Simulation summary

* dissociative (e,2e) reaction of gas-phase SeCl yielding Se⁺ and atomic Cl: PBE0-D3(BJ)//ωB97X-D3(BJ) (remark: not checked against measurements) thermochemical threshold energy at 0 K 12.54 eV
* the gas-phase dissociative electron attachment e⁻ + ZnCl(NiPr2) → ZnCl⁻ + NiPr2: B2GP-PLYP-D3(BJ)//ωB97X-D3(BJ) (remark: not checked against measurements) thermochemical threshold energy at 0 K 0.97 eV
* gas-phase dissociative electron attachment e⁻ + SiMe2(NHSiMe3) → SiMe2 + NHSiMe3⁻: PBE0-D3(BJ)//ωB97X-D3(BJ) (remark: not checked against measurements) thermochemical threshold energy at 0 K 2.17 eV
* gas-phase ion-pair formation e⁻ + SnF4(PMe3) → SnF4⁻ + PMe3⁺ + e⁻: PBE0-D3(BJ)//ωB97X-D3(BJ) (remark: not checked against measurements) thermochemical threshold energy at 0 K 6.58 eV
* the gas-phase dissociative ionization e⁻ + Ni(CO)3(PF3) → Ni(CO)3 + PF3⁺ + 2 e⁻: r2SCAN-D4//ωB97X-D3(BJ) (remark: not checked against measurements) thermochemical threshold energy at 0 K 12.35 eV
* gas-phase dissociative electron attachment e⁻ + PH2(SiMe3) → PH2⁻ + SiMe3: CCSD(T)//ωB97X-D3(BJ) (remark: not checked against measurements) thermochemical threshold energy at 0 K 2.00 eV
* gas-phase dissociative ionization e⁻ + Se(NH2)(NEtMe) → Se(NH2)⁺ + NEtMe + 2 e⁻: PBE0-D3(BJ)//ωB97X-D3(BJ) (remark: not checked against measurements) thermochemical threshold energy at 0 K 10.42 eV
* gas-phase dissociative electron attachment e⁻ + SeHPh → SePh + H⁻: CCSD(T)//ωB97X-D3(BJ) (remark: not checked against measurements) thermochemical threshold energy at 0 K 2.35 eV
* gas-phase dissociative attachment (e + SiH(OSiH$_3$) → SiH$_3$O + SiH⁻): PBE0-D3(BJ)//ωB97X-D3(BJ) (remark: not checked against measurements) thermochemical threshold energy at 0 K 3.72 eV
* gas-phase dissociative ionization e⁻ + SbH2(iPr) → SbH(iPr)⁺ (rearranged) + H + 2 e⁻: PBE0-D3(BJ)//ωB97X-D3(BJ) (remark: not checked against measurements) thermochemical threshold energy at 0 K 10.29 eV
* formation of the SnCl(OH)⁺/Cl⁻ ion pair in electron collisions with free SnCl$_2$(OH) molecules: PBE0-D3(BJ)//ωB97X-D3(BJ) (remark: not checked against measurements) thermochemical threshold energy at 0 K 7.99 eV
* the gas-phase dissociative ionization e⁻ + RuMeF → RuMe⁺ + F + 2 e⁻: ωB97M-V//ωB97X-D3(BJ) (remark: not checked against measurements; a ground state's spin is unsure) thermochemical threshold energy at 0 K 12.05 eV
* gas-phase dissociative electron attachment e⁻ + RuMeF → RuMe + F⁻: PBE0-D3(BJ)//ωB97X-D3(BJ) (remark: not checked against measurements) thermochemical threshold energy at 0 K 1.27 eV
* the gas-phase dissociative electron attachment e⁻ + AlH2(NEt2) → AlH(NEt2) + H⁻: ωB97M-V//ωB97X-D3(BJ) (remark: not checked against measurements) thermochemical threshold energy at 0 K 2.97 eV
* ion-pair dissociation of gaseous CuO into Cu⁺ and O⁻ by electron impact: CCSD(T)//ωB97X-D3(BJ) (remark: not checked against measurements) thermochemical threshold energy at 0 K 9.18 eV
* reaction CuF(OH)(g) + e⁻ → Cu(OH)(g) + F⁻(g): ωB97M-V//ωB97X-D3(BJ) (remark: not checked against measurements; the double hybrid and the other functionals disagree) thermochemical threshold energy at 0 K 0.53 eV
* formation of the CH$_2$Cl⁺/Br⁻ ion pair in electron collisions with free CH$_2$ClBr molecules: CCSD(T)//ωB97X-D3(BJ) (remark: not checked against measurements) thermochemical threshold energy at 0 K 8.13 eV
* gas-phase dissociative ionization e⁻ + SeH(OEt) → SeH⁺ + OEt + 2 e⁻: PBE0-D3(BJ)//ωB97X-D3(BJ) (remark: not checked against measurements; a structure keeps a stray imaginary mode) thermochemical threshold energy at 0 K 11.79 eV
* gas-phase dissociative electron attachment e⁻ + Re(NMe2) → Re + NMe2⁻: ωB97M-V//ωB97X-D3(BJ) (remark: not checked against measurements) thermochemical threshold energy at 0 K 1.71 eV
* gas-phase dissociative ionization e⁻ + GaMe2Br → GaMe2 + Br⁺ + 2 e⁻: r2SCAN-D4//ωB97X-D3(BJ) (remark: not checked against measurements) thermochemical threshold energy at 0 K 15.94 eV
* gas-phase ion-pair formation e⁻ + iPrCp → C8H10⁺ (SMILES CC(C)C1=CC=C[C]1) (rearranged) + H⁻ + e⁻, parent molecule: isopropylcyclopentadienyl radical: PBE0-D3(BJ)//ωB97X-D3(BJ) (remark: not checked against measurements) thermochemical threshold energy at 0 K 11.27 eV
* gas-phase dissociative ionization e⁻ + AlF3(OMe2) → AlF3 + Me2O⁺ + 2 e⁻: ωB97M-V//ωB97X-D3(BJ) (remark: not checked against measurements) thermochemical threshold energy at 0 K 11.25 eV
* formation of the ScCl⁺/Cl⁻ ion pair in electron collisions with free ScCl$_2$ molecules: CCSD(T)//ωB97X-D3(BJ) (remark: not checked against measurements) thermochemical threshold energy at 0 K 7.97 eV
* gas-phase dissociative ionization e⁻ + Ni(MeCp)(OH) → Ni(OH)⁺ + MeCp + 2 e⁻: r2SCAN-D4//ωB97X-D3(BJ) (remark: not checked against measurements) thermochemical threshold energy at 0 K 11.92 eV
* reaction C$_2$H$_2$(g) + e⁻ → C$_2$H(g) + H⁻(g), parent molecule: acetylene: ωB97M-V//ωB97X-D3(BJ) (remark: not checked against measurements) thermochemical threshold energy at 0 K 5.06 eV
* the gas-phase dissociative electron attachment e⁻ + NbO(NH2) → NbO + NH2⁻: ωB97M-V//ωB97X-D3(BJ) (remark: not checked against measurements) thermochemical threshold energy at 0 K 3.00 eV
* gas-phase dissociative ionization e⁻ + IrCp(CO)(PH3) → IrCp(CO) + PH3⁺ + 2 e⁻: ωB97M-V//ωB97X-D3(BJ) (remark: not checked against measurements; a ground state's spin is unsure) thermochemical threshold energy at 0 K 12.27 eV
* gas-phase dissociative attachment (e + Zr(NH$_2$)$_2$ → NH$_2$ + Zr(NH$_2$)⁻): CCSD(T)//ωB97X-D3(BJ) (remark: not checked against measurements; a ground state's spin is unsure) thermochemical threshold energy at 0 K 3.75 eV
* gas-phase DEA channel SiCl$_2$(NH$_2$)$_2$ + e⁻ → SiCl$_2$(NH$_2$) + NH$_2$⁻: B2GP-PLYP-D3(BJ)//ωB97X-D3(BJ) (remark: not checked against measurements) thermochemical threshold energy at 0 K 4.05 eV
* gas-phase dissociative electron attachment e⁻ + EtCHO → CH3CH2CO + H⁻, parent molecule: propanal: CCSD(T)//ωB97X-D3(BJ) (remark: not checked against measurements) thermochemical threshold energy at 0 K 3.06 eV
* the gas-phase dissociative ionization e⁻ + GaCl3(SMe2) → GaCl2(SMe2) + Cl⁺ + 2 e⁻: PBE0-D3(BJ)//ωB97X-D3(BJ) (remark: not checked against measurements) thermochemical threshold energy at 0 K 17.31 eV
* gas-phase ion-pair formation e⁻ + AlH2(nPr) → AlH(nPr)⁺ + H⁻ + e⁻: CCSD(T)//ωB97X-D3(BJ) (remark: not checked against measurements) thermochemical threshold energy at 0 K 9.14 eV